Calculated properties

[RPBE] single Cl adatom on clean TiC(100) (remark: the same calculation in r2SCAN+rVV10 missed its lab check on barriers): minimum activation energy for surface diffusion by hopping = 0.283 eV
[RPBE] one Ag atom adsorbed on two epitaxial Ag monolayers constrained to the in-plane lattice of their Ru(0001) substrate (remark: not checked against measurements; a lower route may have been missed; a lower site may have been missed; the adatom is metastable, as it's lower once it enters or rearranges the surface; it may sink or react before it hops; the added element's arrangement is assumed): minimum activation energy for surface diffusion by hopping = 0.247 eV, barrier for replacement of a surface-layer atom by the adatom (exchange process) = 0.632 eV